VAlO3 (R-3), (0001) surface, 9.1 Å film / PBEsol / E_surf: 1.71 J m⁻²
TaW(010) surface (Cmmm), 13.8-Å-thick slab / LDA (remark: doubtful: it includes the strain energy of another functional's geometry) / E_surf: 3.11 J m⁻²
monoclinic HfO2 (P21/c), (001) surface, 7.8 Å film / LDA (remark: doubtful: it includes the strain energy of another functional's geometry) / E_surf: 1.90 J m⁻²
NiAl (P213), (001) surface, 9.3 Å film / PW91 / E_surf: 1.72 J m⁻²
AlB2-type scandium diboride(11-20) surface (P6/mmm), 6.3-Å-thick slab / PBEsol / E_surf: 3.34 J m⁻²
rock-salt titanium carbide(110) surface (Fm-3m), 7.6-Å-thick slab / MEAM (force field) / E_surf: 3.86 J m⁻²; vs experimental value: TiC (Fm-3m): mean surface energy 1.19 J/m² (face)
MnFeCo (I4mm), (100) surface, 4.2 Å film / PBEsol / E_surf: 2.79 J m⁻²
Pb2SSe(11-20) surface (R-3m), 8.6-Å-thick slab / PBEsol (remark: doubtful: it includes the strain energy of another functional's geometry) / E_surf: 0.45 J m⁻²